Calculated properties

Crystal & Space group & Functional & Energy of formation [eV per atom] \\
\hline
TlLaI & P4/nmm & HSE06+D3 & -1.01 \\